Calculated properties

- SiGe4C3 (I-42m), +4.5% biaxial strain in the (100) plane: r²SCAN volume 14.9 Å³/atom
- RhCo5 (P-62m, no. 189): PET-OMat-S (machine-learned potential) volume 11.5 Å³/atom
- YRu (Pm-3m, no. 221): SCAN density of states within about 0.2 eV of the Fermi level 0.699 states/eV per atom, mean Fermi velocity 6.770 10⁵ m/s
- SnGe4SSe4 (R3m, no. 160): HSE06 (remark: doubtful: it includes the strain energy of another functional's geometry) formation energy -0.21 eV/atom